Task: estimate the r²SCAN result for Sc6PdBi2 in P-62m.
Answer: resistivity–mean free path product along the worst axis 51.8 ×10⁻¹⁶ Ω m² and transport spin polarization 57 %

Task: estimate the r2SCAN shifted to the HSE06 gap+SOC result for FrK2TaPo4 in I-42m.
Answer: computed absorption onset energy minus bandgap 0.05 eV, direct absorption onset at α = 10 μm⁻¹ 1.96 eV, absorption coefficient at 589 nm from direct transitions 14 per μm and photovoltaic efficiency limit of a 0.5 μm film from direct optical transitions 31.6 %

Q: What does r2SCAN+rVV10 give for ZnGaAlTe4 in I-4?
A: The average Bader volume of Zn is 17.1 Å^3, the average Bader volume of Ga is 17.9 Å^3, the average Bader volume of Al is 8.6 Å^3 and the average Bader volume of Te is 42.0 Å^3.

Task: estimate the r²SCAN result for Ti2ReHg in P4/mmm.
Answer: Ti–Re nearest-neighbor distance 2.67 Å and Ti–Hg nearest-neighbor distance 2.92 Å

Task: estimate the r²SCAN result for CuNb2O6 in P-1.
Answer: elastic stiffness constant C44 68.2 GPa, elastic stiffness constant C55 49.8 GPa, elastic stiffness constant C66 48.5 GPa, elastic stiffness constant C14 -8.2 GPa, elastic stiffness constant C15 -36.8 GPa and elastic stiffness constant C16 14.8 GPa

Q: What does r²SCAN give for CrCo2Os in Cmcm?
A: The plasma energy ħω_p is 3.58 eV, the r.m.s. Fermi speed is 3.26 ×10⁵ m/s, the ρ·λ is 13.9 ×10⁻¹⁶ Ω m², the smallest principal plasma frequency is 2.78 eV, the largest principal plasma frequency is 4.10 eV and the ρλ along the most favorable axis is 10.4 ×10⁻¹⁶ Ω m².

Task: estimate the r²SCAN result for NbPd2Ge3 in Pmc21.
Answer: Fermi-level density of states 0.36 per eV per atom

Q: What does r2SCAN+rVV10 give for the Mössbauer signal from 121Sb nuclei in Na2TlSbBr6 in R3?
A: The chemical isomer shift of antimony with respect to InSb is -9.60 mm/s, the Sb quadrupole interaction eQV_zz is 0.49 mm/s, the V_zz at the Sb nucleus is -1.13 ×10²¹ V/m² and the EFG asymmetry (Sb) is 0.00.

Q: What does HSE06 give for LiP4N7 in Pmn21?
A: The computed minimum direct energy gap is 5.84 eV and the computed SOC-corrected band gap is 5.72 eV.

Q: What does r²SCAN give for ScMgB4 in Immm?
A: The Mg quadrupolar coupling magnitude is 3.72 MHz, the highest zero-field quadrupole resonance frequency of the Mg nuclei is 1.10 MHz, the V_zz at the B nucleus is 1.12 ×10²¹ V/m², the EFG asymmetry (B) is 0.32, the B quadrupolar coupling magnitude is 1.10 MHz and the highest zero-field quadrupole resonance frequency of the B nuclei is 0.559 MHz.

Task: estimate the r²SCAN result for La2ZnGa10 in I4/mmm.
Answer: elastic shear modulus 26.1 GPa, Young's modulus 70.1 GPa, Poisson's coefficient ν 0.34, ρ 6.71 g/cm3, hydrostatic bulk modulus 72.8 GPa and A_U 8.2

Task: estimate the r²SCAN result for La5MgIn4 in P4/mmm.
Answer: hydrostatic bulk modulus 45.6 GPa

Task: estimate the r²SCAN result for PrPdSb in P63/mmc.
Answer: N(E_F) with SOC 0.34 per eV per atom

Task: estimate the r2SCAN+U result for BaAg2CuF6 in P21/c.
Answer: number of 4d electrons per silver atom in filled states 9.9, barycentre of the filled part of the Ag 4d band referenced to the valence band edge E_v -1.18 eV, number of 5p electrons per barium atom in filled states 5.9, barycentre of the filled part of the Ba 5p band referenced to the valence band edge E_v -11.06 eV, number of 3d electrons per copper atom in filled states 9.1 and barycentre of the filled part of the Cu 3d band referenced to the valence band edge E_v -3.76 eV

Task: estimate the r2SCAN+U+rVV10 shifted to the HSE06 gap result for Fe2H2Br7 in P1.
Answer: static refractive index n(0) 1.94, high-frequency dielectric constant ε_∞ 3.78, n(589 nm) 2.07, optical birefringence (λ → ∞) 0.247, birefringence at a wavelength of 589 nm 0.302 and direct absorption onset at α = 1 μm⁻¹ 2.54 eV

Q: What does r²SCAN give for MgNbRu2 in P4/mmm?
A: The elastic shear modulus is 87.0 GPa, the Young's modulus is 224 GPa, the Poisson's coefficient ν is 0.29, the ρ is 8.63 g/cm3, the hydrostatic bulk modulus is 172 GPa and the A_U is 0.33.

Task: estimate the r2SCAN+rVV10 result for Ce(NH3)6(BH4)3 in P21212.
Answer: cell volume per atom 7.9 Å3/atom

Task: estimate the r²SCAN result for Rb2W2O3(O2)4·3H2O in P-1.
Answer: elastic stiffness constant C45 -2.0 GPa, elastic stiffness constant C46 -3.1 GPa and elastic stiffness constant C56 -1.0 GPa

Q: What does r²SCAN give for Er2MnC4 in P-1?
A: The elastic stiffness constant C24 is -12.1 GPa, the elastic stiffness constant C25 is 2.2 GPa, the elastic stiffness constant C26 is -3.3 GPa, the elastic stiffness constant C34 is -26.4 GPa, the elastic stiffness constant C35 is -0.1 GPa and the elastic stiffness constant C36 is -7.1 GPa.

Task: estimate the r²SCAN result for CoRh2 in P4/nmm.
Answer: average Bader volume of Co 10.6 Å^3 and average Bader volume of Rh 14.1 Å^3

Task: estimate the HSE06 result for Cr2SnV3(PO4)6 in P1.
Answer: computed minimum direct energy gap 0.53 eV

Q: What does r²SCAN give for CrTi3Te6 in R-3?
A: The μ_0M_s is 0.27 T and the P(E_F) is 96 %.

Q: What does r2SCAN+rVV10 shifted to the HSE06 gap give for Ca2BrClF2 in P4mm?
A: The direct absorption onset at α = 1 μm⁻¹ is 6.95 eV, the computed absorption onset energy minus bandgap is 0.17 eV, the direct absorption onset at α = 10 μm⁻¹ is 7.63 eV, the absorption coefficient at 589 nm from direct transitions is 0.00 per μm and the photovoltaic efficiency limit of a 0.5 μm film from direct optical transitions is 0.0 %.

Task: estimate the r²SCAN result for K3CeF7 in Cm.
Answer: E_hull 5 meV/atom, cohesive energy per atom 4.67 eV per atom and ρ 3.10 g/cm3

Task: estimate the r²SCAN result for Y2CoRhAl4 in Amm2.
Answer: interband imaginary permittivity ε″ at 3 eV 12 and interband imaginary permittivity ε″ at 5 eV 7.6

Task: estimate the r²SCAN result for TiZn15 in P-6m2.
Answer: shortest Zn–Zn bond length 2.65 Å and Ti–Zn nearest-neighbor distance 2.69 Å

Q: What does r²SCAN give for Hf2CAs in P63/mmc?
A: The λ at the reflectance dip is 480 nm and the dip reflectivity R_dip is 38 %.

Task: estimate the HSE06 result for Cu3Mo2O9 in P-1.
Answer: computed minimum direct energy gap 3.47 eV

Q: What does r²SCAN give for ZrTi2O6 in P1?
A: The elastic stiffness constant C24 is 3.9 GPa, the elastic stiffness constant C25 is 34.0 GPa, the elastic stiffness constant C26 is -3.1 GPa, the elastic stiffness constant C34 is -0.3 GPa, the elastic stiffness constant C35 is 13.2 GPa and the elastic stiffness constant C36 is -4.8 GPa.

Task: estimate the HSE06 result for NaZn2GaSe4 in I-42m.
Answer: computed minimum direct energy gap 2.43 eV and computed SOC-corrected band gap 2.34 eV

Q: What does r2SCAN+U give for BaMoAsO6 in P312?
A: The electron eff. mass (ab plane) is 5.2 m₀ and the electron effective mass along c is 35 m₀.

Q: What does r2SCAN+rVV10 give for Ag4Sb3Se8 in R-3m?
A: The unscreened Drude plasma frequency ħω_p is 2.54 eV, the smallest principal Drude plasma energy ħω_p is 2.45 eV, the lowest plasmon frequency is 0.97 eV, the width of the transparency window above the plasmon is 0.00 eV, the absorptance averaged over the solar spectrum in the opaque limit is 62 % and the visible light transmission (VLT) through a 10 nm film is 41 %.